Computed values

crystal, symmetry, system, functional, remark, result
cubic TiTaFeCo, F-43m, -, mBEEF, -, "near-Fermi-level density of states (DOS, window half-width ≈ 0.2 eV) 0.614 states/eV per atom; average vF 3.507 10⁵ m/s; spin polarisation in the vicinity of the Fermi level 54.55 %; maximum site-projected spin moment 1.410 μ_B"
orthorhombic CsMg₃ZnPAs₂, Pmm2, (010)-plane biaxial strain: -1.5%, GAM, -, V/N 26.0 A^3/atom
trigonal Cd₂Hg₃ZnS₆, P3m1, -, PET-OMat-S (machine-learned potential), without LO-TO splitting, highest-frequency Γ mode without LO–TO splitting 299 cm⁻¹
trigonal Na₂MnF₆, P-31m, ferromagnetic (0001) sheets with alternating magnetization, r²SCANh, -, calculated energy band gap 5.01 eV
monoclinic MnAu₈Cu₂, C2/m, (100)-plane biaxial strain: -1.5%, PBEsol, -, unit cell dimension a 14.41 Å; cell length b 3.976 Å; c-axis length 6.287 Å; D_calc 16.89 g/cm³; average nearest-neighbor distance 2.728 Å; minimum distance from Au to its nearest neighbors 2.677 Å
NpNi2Ge2, P4/mmm, +1.5% uniaxial strain along [001], PBEsol+SOC, -, maximum site-projected spin moment 3.166 μ_B; largest magnitude of the atomic orbital moment μL 3.146 μ_B
Ni3Pt, P63/mmc, -, r2SCAN, -, V/N 12.0 A^3/atom
tetragonal TiNiZn₅, P4/mmm, (001)-plane biaxial strain: +1.6%, WC, -, "near-Fermi-level density of states (DOS, window half-width ≈ 0.2 eV) 0.424 states/eV per atom"